trigonal Zn5BeS4Te2 in No. 156 was studied in DFT (PBEsol) (remark: without LO-TO splitting), where its highest-frequency Γ mode without LO–TO splitting equals 503 cm-1.
monoclinic ZrSn2F8 in No. 12 (+1.2% isotropic strain within the (001) plane) was studied in rVV10 (remark: without LO-TO splitting), where its highest-frequency Γ mode without LO–TO splitting equals 560 cm-1.
rhombohedral AlZr2C in No. 160 was studied in DFT (PBEsol) (remark: without LO-TO splitting), where its highest-frequency Γ mode without LO–TO splitting equals 587 cm-1.
Within DFT (r2SCAN), hexagonal Al3CoSc3Ge2 in No. 189 (remark: without LO-TO splitting) is found to have a highest-frequency Γ mode without LO–TO splitting of 389 cm-1.
monoclinic C2BiO3 in No. 12 (-1.6% isotropic strain within the (100) plane) was studied in HSE06+D3 (remark: without LO-TO splitting), where its highest-frequency Γ mode without LO–TO splitting equals 1895 cm-1.
Within EAM (force field), tetragonal Al3AgCu2 in No. 123 (remark: doubtful: it relaxed to a cell whose proportions differ from the given one's by over 8%; without LO-TO splitting) is found to have a highest-frequency Γ mode without LO–TO splitting of 267 cm-1.
Within HSE06+D3(BJ), orthorhombic GaInTe3 in No. 36 (uniaxial ε_[100] = +4.5%, ε⊥ = 0) (remark: without LO-TO splitting) is found to have a highest-frequency Γ mode without LO–TO splitting of 240 cm-1.
Within PET-MAD-S 1.6 (machine-learned potential), rhombohedral B2Ga2Al3As7 in No. 160 (remark: without LO-TO splitting) is found to have a highest-frequency Γ mode without LO–TO splitting of 620 cm-1.
Within MACE-MPA-0 (machine-learned potential), orthorhombic CuPdCo in No. 44 (remark: without LO-TO splitting) is found to have a highest-frequency Γ mode without LO–TO splitting of 191 cm-1.
trigonal Zn2CdTe3 in No. 157 was studied in Stillinger-Weber (force field) (remark: without LO-TO splitting), where its highest-frequency Γ mode without LO–TO splitting equals 271 cm-1.
monoclinic Sn2CdZnP2As2 in No. 5 (under uniaxial strain of +3% in the [001] direction) was studied in PET-MAD-S 1.6 (machine-learned potential) (remark: without LO-TO splitting), where its highest-frequency Γ mode without LO–TO splitting equals 320 cm-1.
Within MACE-MPA-0 (machine-learned potential), orthorhombic Cu2AgAsO4 in No. 31 (remark: without LO-TO splitting) is found to have a highest-frequency Γ mode without LO–TO splitting of 717 cm-1.